DFT results

* orthorhombic Ba₂MgAsSb in #36, (100) face, 4.7 Å thick layer: HISS+SOC conduction band minimum below the vacuum level 1.33 eV
* orthorhombic In₃Al₂B₃P₈ in #16: MS2 cell volume per atom 18.4 Å³/atom